Calculated properties

With r2SCAN+SOC, we obtain for a (11-20)-oriented Pd1 Rh2 Ru1 surface [R-3m] (thickness t = 5.4 Å) a N(E) within ~0.2 eV of EF of 1.454 states/eV per atom.
With BEEF-vdW, we obtain for ZrTiSi [P4/nmm] a N(E) within ~0.2 eV of EF of 0.886 states/eV per atom.
Calculations on a (010)-oriented F1 K2 N2 surface [C2/m] (thickness t = 7.6 Å) with r²SCAN yield a N(E) within ~0.2 eV of EF of 0.600 states/eV per atom.
With GGA-PBEsol, we obtain for a (110)-oriented Mg1 Ru2 Ta1 surface [Fm-3m] (thickness t = 6.6 Å) a N(E) within ~0.2 eV of EF of 0.761 states/eV per atom.
With r²SCAN, we obtain for a slab model of the (100) surface of Bi1 La2 Rh2 (with a thickness of about 8 Å, orientation given in the ordered crystal's own axes) a N(E) within ~0.2 eV of EF of 0.361 states/eV per atom.
Calculations on a (100)-oriented Ge2 Mo1 Zr2 surface [P4/mbm] (thickness t = 13.6 Å) with r2SCAN+SOC yield a N(E) within ~0.2 eV of EF of 0.645 states/eV per atom.
Calculations on Au1 Cu1 Sn1 [F-43m] with HSEsol yield a N(E) within ~0.2 eV of EF of 0.286 states/eV per atom and an avg. Fermi velocity vF of 14.44 10⁵ m/s.
Calculations on the (11-20) surface of NiAuSnSb [P3m1] (8.2 Å film) with r²SCAN yield a N(E) within ~0.2 eV of EF of 0.578 states/eV per atom.
With HSE, we obtain for the (010) surface of Mg2Rh3Si [Cmmm] (12.7 Å film) a N(E) within ~0.2 eV of EF of 0.245 states/eV per atom.
Calculations on a slab model of the (110) surface of Ag1 Al3 Y4 (about 10 Å thick, with gallium in place of the outermost aluminum) with r²SCAN yield a N(E) within ~0.2 eV of EF of 0.670 states/eV per atom.
With GGA-PBEsol, we obtain for NiAgIn2 [Imm2] a N(E) within ~0.2 eV of EF of 0.420 states/eV per atom and an avg. Fermi velocity vF of 7.611 10⁵ m/s.
With r²SCAN, we obtain for the (100) surface of Zr8Au [I4/mmm] (9.6 Å film) a N(E) within ~0.2 eV of EF of 1.224 states/eV per atom.
Calculations on a (100)-oriented Ta4 Ti4 W3 surface [C2/m] (thickness t = 14.4 Å) with r2SCAN+SOC yield a N(E) within ~0.2 eV of EF of 1.187 states/eV per atom.
Calculations on a (101)-oriented Ga2 Mo1 Nb2 surface [P4/mbm] (thickness t = 7.8 Å) with r²SCAN yield a N(E) within ~0.2 eV of EF of 0.537 states/eV per atom.
Calculations on a (10-10)-oriented Ga3 Ge2 La3 Pd1 surface [P-62m] (thickness t = 12.5 Å) with GGA-PBEsol yield a N(E) within ~0.2 eV of EF of 0.554 states/eV per atom.
With HSE, we obtain for a slab model of the (110) surface of Mo1 Pd1 Pt1 (approximately 11 Å thick, indexed in the ordered unit cell, with Ag on the outermost Pd sites) a N(E) within ~0.2 eV of EF of 0.455 states/eV per atom.
With r²SCAN, we obtain for a (110)-oriented Ag3 Ba1 Sb2 surface [C2/m] (thickness t = 8.8 Å) a N(E) within ~0.2 eV of EF of 0.199 states/eV per atom.
With GGA-PBEsol, we obtain for the (101) surface of Ru2IrSi3 [P4/mmm] (8.4 Å film) a N(E) within ~0.2 eV of EF of 0.450 states/eV per atom.
With MS-PBEl, we obtain for a (11-20)-oriented Al2 Ba1 Ge2 La1 surface [P-3m1] (thickness t = 8.6 Å) a N(E) within ~0.2 eV of EF of 0.441 states/eV per atom.
With r²SCAN, we obtain for a (10-11)-oriented Mo3 Nb2 surface [R-3m] (thickness t = 11.2 Å) a N(E) within ~0.2 eV of EF of 0.767 states/eV per atom.
Calculations on P1 Pd1 Sr1 [I4_1md] with r2SCAN+SOC yield a N(E) within ~0.2 eV of EF of 0.426 states/eV per atom.
With HSE12, we obtain for the (001) surface of RhPtPd4 [C2/m] (8.4 Å film) a N(E) within ~0.2 eV of EF of 0.678 states/eV per atom.
Calculations on the (101) surface of Hf2Ti4In2C [I4/mmm] (14.7 Å film) with r2SCAN+SOC yield a N(E) within ~0.2 eV of EF of 0.986 states/eV per atom.
Calculations on a (11-20)-oriented Al1 Ru4 Ta3 surface [R-3m] (thickness t = 6.6 Å) with HSE yield a N(E) within ~0.2 eV of EF of 0.394 states/eV per atom.
With r²SCAN, we obtain for the (100) surface of Pt4Si [P4/nmm] (7.9 Å film) (remark: doubtful) a N(E) within ~0.2 eV of EF of 0.649 states/eV per atom.
Calculations on SrRh2SiGe [P4/nmm] with GGA-PBEsol (remark: doubtful) yield a N(E) within ~0.2 eV of EF of 0.540 states/eV per atom.
Calculations on a (110) film of HfTiMoNi (about 9 Å thick) with r²SCAN yield a N(E) within ~0.2 eV of EF of 0.798 states/eV per atom.
Calculations on a (110)-oriented Cr1 Mo1 V2 surface [Fm-3m] (thickness t = 12.6 Å) with DFT-LDA yield a N(E) within ~0.2 eV of EF of 1.030 states/eV per atom.
Calculations on a (110)-oriented Ti1 W2 surface [I4/mmm] (thickness t = 11.1 Å) with HSE12s yield a N(E) within ~0.2 eV of EF of 0.702 states/eV per atom.
With HSE12s, we obtain for a (100)-oriented Ru1 Ta4 surface [I4/m] (thickness t = 7.2 Å) a N(E) within ~0.2 eV of EF of 0.627 states/eV per atom.
Calculations on the (110) surface of AuBi [Fm-3m] (10.3 Å film) with r2SCAN+SOC yield a N(E) within ~0.2 eV of EF of 0.562 states/eV per atom.
Calculations on a (101)-oriented Ag8 Y1 surface [I4/mmm] (thickness t = 7.6 Å) with SCAN+rVV10 (remark: doubtful) yield a N(E) within ~0.2 eV of EF of 0.479 states/eV per atom.